First-principles data

crystal	space group	theory	result	experiment
cubic CuCo11Fe4	P-43m	DFT-r2SCAN	formation energy -0.04 eV atom⁻¹	-
Co2RhSe4	Imma	r²SCAN+rVV10	formation energy -0.40 eV atom⁻¹	-
Cu2Ni3O5	C2/m	PBE+U	formation energy -0.98 eV atom⁻¹	-
B2 MgAg	Pm-3m	DFT-PBE	mass per unit volume 5.91 g/cc; decomposition energy ΔEd (compound minus competing phases) -70 meV per atom; atomization energy per atom 2.26 eV atom⁻¹; Fermi-level density of states 0.29 per eV per atom	density = 6.033 g/cm³ (beta', single crystal, 300 K)
tetragonal FeTl3Cl5	I422	PBEsol+DMFT at 600 K	magnetic-ion share of the DOS at whichever edge of that gap has the smaller share 24 %	-
BeMnF4	Cmcm	DFT-PBE	mass per unit volume 3.06 g/cc; decomposition energy ΔEd (compound minus competing phases) 27 meV per atom; atomization energy per atom 4.81 eV atom⁻¹	-
rhombohedral Y2CF2	R-3m	r²SCAN+rVV10	formation energy -2.65 eV atom⁻¹	-
α-sodium aluminium hydride	-	DFT-PBE	mass per unit volume 1.28 g/cc; atomization energy per atom 2.40 eV atom⁻¹	density = 1.28 g/cm³ (tetragonal)